Computed values

When a sheet of Sb2S3 (P21/m) (3 layers) is calculated with rVV10, the conduction band minimum below the vacuum level is 4.40 eV.

When an orthorhombic AlP3Si(100) slab (Pnma) (5.9 Å slab) is calculated with DFT (r2SCAN) (remark: doubtful: the cells may differ in a second way, such as a distortion that only some of them made, so their differences needn't come from the stated change), the theoretical E_gap is 1.44 eV.

We ran DFT (PBEsol) on tetragonal Al3As2GaP2 (P-4m2) and found that its theoretical largest spacing between adjacent energy levels near the Fermi level is 1.384 eV and its theoretical electronic gap between occupied and empty levels is 1.384 eV.

We ran TASK on a Bi_{Sn} center in orthorhombic BaHgS4Sn (Ama2) (1 out of 4) and found that its total magnetization of the cell is 1 μB and its highest spin moment of any atom is 0.224 μB.

We ran hybrid DFT (HSE06) on a trigonal NiO6SrTe(11-20) slab (P312) (7.5 Å slab) and found that its mean nearest-neighbour distance is 1.884 Å, its distance between the top and bottom atomic planes of the slab is 7.145 Å and its minimum interatomic distance is 1.692 Å.

We ran DFT-LDA on a Zn_{Zr} center in tetragonal O2Zr (1 out of 8) and found that its total magnetization of the cell is 2 μB and its highest spin moment of any atom is 0.253 μB.

We ran DFT (PBEsol) on a trigonal BiLa3S2(11-20) slab (P-3m1) (6.4 Å slab) and found that its N(E) within ~0.2 eV of EF is 0.455 states/eV per atom.

When trigonal Bi2PY3 (P-3m1) is calculated with DFT (PBEsol), the a-axis length is 4.203 Å, the unit-cell edge length c is 10.67 Å, the theoretical density is 7.280 g/cm³, the mean nearest-neighbour distance is 2.964 Å and the minimum interatomic distance is 2.851 Å.

We ran N12 on a neutral In vacancy (site 2 of 2) in TlIn4I5 (C2/m) (30-atom cell, from the pure elements) (remark: doubtful: it includes the strain energy of another functional's geometry) and found that its formation enthalpy is 0.35 eV.

When a tetragonal Al2MoO6(100) slab (P42/mnm) (4.5 Å slab) is calculated with hybrid DFT (HSE06), the surface energy γ is 0.97 J/m2.

We ran DFT (PBEsol) on a Rb_{Sr} center (5-fold site) in orthorhombic O7Sn2Sr3 (Cmcm) (1 out of 6) and found that its energy of substitution is 4.91 eV.

When a hexagonal AuHf4N2Sn(11-20) slab (P-6m2) (6.5 Å slab) is calculated with DFT (r2SCAN), the mean nearest-neighbour distance is 2.302 Å, the distance between the top and bottom atomic planes of the slab is 5.670 Å and the minimum interatomic distance is 2.066 Å.

We ran DFT (PBEsol) on Mg2PbMnO6 (R3) and found that its a-axis length is 5.185 Å, its unit-cell edge length c is 13.87 Å, its theoretical density is 6.276 g/cm³, its mean nearest-neighbour distance is 1.956 Å and its average nearest-neighbor distance around Mg (CN = 6) is 2.088 Å.

When La substituting for Sr in Sr2FeAuO6 (R-3) (1 in 6) is calculated with DFT (r2SCAN) (remark: not the ground state; doubtful), the energy of substitution is -2.85 eV.

When tetragonal BaPt2Zn2 (I4/mmm) is calculated with DFT (r2SCAN), the E_f is -0.70 eV/atom.

We ran r2SCAN+rVV10 on a neutral Al_{Ti} center in hexagonal Al3Ir2NiTi3 (P-62m) (27 atoms/cell) (remark: doubtful: the average over energy may be far from the value at the Fermi level itself, and can even change the other way) and found that its N(E) within ~0.4 eV of EF is 0.409 states/eV per atom.